Simulation summary

| Formula | Space group | Theory | Remark | Heat of formation [eV/atom] | observed |
|---|---|---|---|---|---|
| Si3V2CN4 | R-3m | PET-OMat-S (machine-learned potential) | - | -0.4 | - |
| Pb₂SnSeTe₂ | P3̄m1 | GGA-PBEsol | doubtful: it includes the strain energy of another functional's geometry | -0.4 | - |
| zirconium silicate | P2₁ | r²SCAN | doubtful: it includes the strain energy of another functional's geometry | -3.3 | ZrSiO4 (phase not stated): formation enthalpy = -2033.4 kJ/mol (298 K) |
| ordered Na₃OCl₀.₅I₀.₅ | P4/mmm | MACE-MPA-0 (machine-learned potential) | - | -1.5 | - |
| Ba₂NiCdC₆ | Fm3̄m | MACE-MPA-0 (machine-learned potential) | - | 1.9 | - |
| HfMoO5 | I4mm | RPBE | doubtful: it includes the strain energy of another functional's geometry | -2.3 | - |
| Co₃NiV₈ | Pm3̄m | GGA-PBEsol | - | 0.4 | - |
| TaWS₃Se | P3m1 | PBE+rVV10L | doubtful: it includes the strain energy of another functional's geometry | -0.9 | - |
| CdMnTe₂ | P4/mmm | LDA | not the ground state | 0.1 | - |
| PbHg₃S₄ | R3m | GGA-PBE | doubtful: it includes the strain energy of another functional's geometry | -0.3 | - |
| B20 RuGe | P213 | SCAN | doubtful: it includes the strain energy of another functional's geometry | -0.4 | - |
| A15 V₃Sb | Pm3̄n | r²SCAN | - | -0.3 | - |
| RbSbP₂ | Fd3̄m | GGA-PBEsol | - | 0.6 | - |
| YNiF6 | P42/mcm | PBE+U | - | -3.1 | - |
| K3BiNb2O9 | P4mm | SevenNet-0 (machine-learned potential) | - | -2.0 | - |
| CsRbSiBrI₅ | Imm2 | PET-OMAD-S (machine-learned potential) | - | -1.0 | - |